Crystal & Symmetry & Functional & Result & observed \\
\hline
B2O3S3SnZr & P1, No. 1 & r²SCAN & density 3.473 g/cm³; average nearest-neighbour interatomic distance 1.689 angstrom; cell length a 5.532 angstrom; b 5.726 angstrom; lattice parameter c 6.926 angstrom; ⟨d⟩ from the Sn site to its 6 NNs 3.048 angstrom & - \\
rubidium iodide RbI2 & I4/mmm, No. 139 & HSE & density 3.435 g/cm³; average nearest-neighbour interatomic distance 3.269 angstrom; cell length a 5.116 angstrom; lattice parameter c 25.07 angstrom; average I-site bond length (first coordination sphere) 3.058 angstrom & - \\
cadmium thallium fluoride CdTlF6 & R-3, No. 148 & r²SCAN & density 5.350 g/cm³; average nearest-neighbour interatomic distance 2.130 angstrom & - \\
HfSSe3Ti & P3m1, No. 156 & r2SCAN+rVV10 & density 5.959 g/cm³; average nearest-neighbour interatomic distance 2.569 angstrom; cell length a 3.624 angstrom; lattice parameter c 12.13 angstrom; ⟨d⟩ from the Hf site to its 6 NNs 2.591 angstrom & - \\
La4GeP & P4/mmm & r²SCAN & density 5.942 g/cm³; average nearest-neighbour interatomic distance 3.089 angstrom; cell length a 5.069 angstrom; lattice parameter c 7.170 angstrom; ⟨d⟩ from the La site to its 10 NNs 3.393 angstrom & - \\
AsSbSr & P3m1, No. 156 & r²SCAN & density 5.219 g/cm³; average nearest-neighbour interatomic distance 3.004 angstrom; cell length a 4.796 angstrom; lattice parameter c 4.541 angstrom; ⟨d⟩ from the Sr site to its 12 NNs 3.586 angstrom & - \\
Na4S3Se3Zr2 & Cm, No. 8 & GGA-PBEsol & density 3.641 g/cm³; average nearest-neighbour interatomic distance 2.615 angstrom; cell length a 21.74 angstrom; b 3.790 angstrom; lattice parameter c 7.039 angstrom; angle β between the conventional lattice vectors a and c 107.2 degrees & - \\
Mg6O3SSe2 & P1, No. 1 & HSE & density 3.073 g/cm³; average nearest-neighbour interatomic distance 2.110 angstrom; cell length a 6.192 angstrom; b 6.220 angstrom; lattice parameter c 6.412 angstrom; mean interatomic distance between sulfur and its 4 nearest neighbouring atoms 2.407 angstrom & - \\
N2O2Se3 & C2/c, No. 15 & rVV10 & density 3.912 g/cm³; average nearest-neighbour interatomic distance 1.728 angstrom; b 4.442 angstrom; lattice parameter c 7.169 angstrom; angle β between the conventional lattice vectors a and c 101.4 degrees; ⟨d⟩ from the Se site to its 2 NNs 1.758 angstrom & - \\
palladium germanide Pd2Ge & I4/mmm, No. 139 & r²SCAN & density 9.610 g/cm³; average nearest-neighbour interatomic distance 2.525 angstrom; cell length a 3.996 angstrom; lattice parameter c 6.177 angstrom; minimum nearest-neighbour distance for Pd 2.525 angstrom & Pd2Ge (Fe2P type, P-62m): density = 10.69 g/cm³ (X-ray density) \\
intermetallic ZrNb2Al & P4/mmm, No. 123 & r²SCAN & density 6.764 g/cm³; average nearest-neighbour interatomic distance 2.752 angstrom; cell length a 3.493 angstrom; lattice parameter c 6.116 angstrom; ⟨d⟩ from the Zr site to its 14 NNs 3.169 angstrom & - \\
hafnium niobium vanadium sulfide Hf2Nb3V3S12 & P1, No. 1 & HSE & density 4.789 g/cm³; average nearest-neighbour interatomic distance 2.372 angstrom; cell length a 7.639 angstrom; b 7.706 angstrom; lattice parameter c 7.743 angstrom; mean interatomic distance between niobium and its 9 nearest neighbouring atoms 2.686 angstrom & - \\
Ag2MnS4Sb & I-42m, No. 121 & r²SCAN & density 4.503 g/cm³; average nearest-neighbour interatomic distance 2.442 angstrom; cell length a 5.697 angstrom; lattice parameter c 11.83 angstrom; mean interatomic distance between silver and its 4 nearest neighbouring atoms 2.542 angstrom & - \\
Ag2Zr2Zn & I4/mmm & r²SCAN & density 8.239 g/cm³; average nearest-neighbour interatomic distance 2.878 angstrom; cell length a 3.050 angstrom; lattice parameter c 20.08 angstrom; ⟨d⟩ from the Ag site to its 12 NNs 2.995 angstrom & - \\
CdPb2Se2Te & P3m1, No. 156 & HSE & density 7.804 g/cm³; average nearest-neighbour interatomic distance 3.008 angstrom; cell length a 4.339 angstrom; lattice parameter c 10.60 angstrom; ⟨d⟩ from the Cd site to its 6 NNs 2.970 angstrom & - \\
silver gold oxide AgAuO2 & Pmmm, No. 47 & GGA-PBEsol & density 9.461 g/cm³; average nearest-neighbour interatomic distance 2.087 angstrom; cell length a 3.071 angstrom; b 3.426 angstrom; lattice parameter c 5.619 angstrom; ⟨d⟩ from the Au site to its 4 NNs 2.027 angstrom & - \\
lead cadmium tin selenide Pb3CdSn2Se6 & Amm2, No. 38 & r²SCAN & density 7.159 g/cm³; average nearest-neighbour interatomic distance 2.892 angstrom; cell length a 6.076 angstrom; b 6.087 angstrom; lattice parameter c 18.13 angstrom; ⟨d⟩ from the Se site to its 6 NNs 3.036 angstrom & - \\
CsN2P & Fd-3m, No. 227 & HSE & density 5.851 g/cm³; average nearest-neighbour interatomic distance 2.017 angstrom; cell length a 7.581 angstrom; ⟨d⟩ from the Cs site to its 20 NNs 3.199 angstrom & - \\
intermetallic SrNiZnAl2 & I4mm, No. 107 & r²SCAN & density 4.590 g/cm³; average nearest-neighbour interatomic distance 2.600 angstrom; cell length a 4.194 angstrom; lattice parameter c 10.93 angstrom; ⟨d⟩ from the Ni site to its 5 NNs 2.450 angstrom & - \\
Al2BiGaIn3P5 & Cm, No. 8 & r²SCAN & density 4.656 g/cm³; average nearest-neighbour interatomic distance 2.449 angstrom; cell length a 15.26 angstrom; b 4.106 angstrom; lattice parameter c 9.829 angstrom; angle β between the conventional lattice vectors a and c 105.5 degrees & - \\
SSe2TeZn4 & Pm, No. 6 & r²SCAN & density 5.153 g/cm³; average nearest-neighbour interatomic distance 2.418 angstrom; cell length a 6.620 angstrom; b 4.037 angstrom; lattice parameter c 6.983 angstrom; angle β between the conventional lattice vectors a and c 90.00 degrees & - \\
PtAu2Al & I4/mcm & r²SCAN & density 15.94 g/cm³; average nearest-neighbour interatomic distance 2.649 angstrom; cell length a 5.510 angstrom; lattice parameter c 8.457 angstrom; ⟨d⟩ from the Au site to its 13 NNs 2.886 angstrom & - \\
Ge3Pb2SiSn4 & R3m, No. 160 & r²SCAN & density 6.071 g/cm³; average nearest-neighbour interatomic distance 2.686 angstrom; cell length a 4.426 angstrom; lattice parameter c 54.92 angstrom; mean interatomic distance between silicon and its 4 nearest neighbouring atoms 2.649 angstrom; mean interatomic distance between lead and its 4 nearest neighbouring atoms 2.785 angstrom & - \\
magnesium lead zinc selenide MgPb2Zn2Se5 & I-4m2, No. 119 & HSE & density 5.419 g/cm³; average nearest-neighbour interatomic distance 2.642 angstrom; cell length a 4.252 angstrom; lattice parameter c 32.68 angstrom; ⟨d⟩ from the Pb site to its 4 NNs 2.932 angstrom & - \\
vanadium tin oxide VSn3O8 & Immm, No. 71 & r²SCAN & density 6.427 g/cm³; average nearest-neighbour interatomic distance 1.984 angstrom; cell length a 6.305 angstrom; b 6.616 angstrom; lattice parameter c 6.629 angstrom; mean interatomic distance between tin and its 6 nearest neighbouring atoms 2.057 angstrom & - \\
HfSe3TeV & P3m1, No. 156 & rVV10 & density 6.693 g/cm³; average nearest-neighbour interatomic distance 2.661 angstrom; cell length a 3.703 angstrom; lattice parameter c 12.41 angstrom; ⟨d⟩ from the V site to its 6 NNs 2.580 angstrom & - \\
Al5As3O3 & Pmm2, No. 25 & r²SCAN & density 3.212 g/cm³; average nearest-neighbour interatomic distance 1.971 angstrom; cell length a 3.591 angstrom; b 10.90 angstrom; lattice parameter c 5.386 angstrom; ⟨d⟩ from the As site to its 4 NNs 2.412 angstrom & - \\
CO3Zr4 & P2/m, No. 10 & r²SCAN & density 7.148 g/cm³; average nearest-neighbour interatomic distance 2.288 angstrom; cell length a 5.457 angstrom; b 3.161 angstrom; lattice parameter c 5.723 angstrom; angle β between the conventional lattice vectors a and c 90.14 degrees & - \\
SSr2Te & R-3m, No. 166 & r²SCAN & density 4.291 g/cm³; average nearest-neighbour interatomic distance 3.141 angstrom; cell length a 4.495 angstrom; lattice parameter c 22.22 angstrom; ⟨d⟩ from the Sr site to its 6 NNs 3.191 angstrom & - \\
lanthanum rhodium carbide La2RhC & Immm, No. 71 & GGA-PBEsol & density 6.434 g/cm³; average nearest-neighbour interatomic distance 2.245 angstrom; cell length a 3.764 angstrom; b 3.885 angstrom; lattice parameter c 13.86 angstrom; ⟨d⟩ from the Rh site to its 2 NNs 1.942 angstrom & - \\
intermetallic Zr2NbMo5 & C2/m, No. 12 & r²SCAN & density 9.137 g/cm³; average nearest-neighbour interatomic distance 2.775 angstrom; cell length a 6.497 angstrom; b 8.999 angstrom; lattice parameter c 5.635 angstrom; angle β between the conventional lattice vectors a and c 123.6 degrees & - \\
magnesium mercury zinc telluride Mg2HgZnTe4 & I-42m, No. 121 & r²SCAN & density 5.222 g/cm³; average nearest-neighbour interatomic distance 2.716 angstrom; cell length a 6.413 angstrom; lattice parameter c 12.76 angstrom; mean interatomic distance between tellurium and its 4 nearest neighbouring atoms 2.774 angstrom & - \\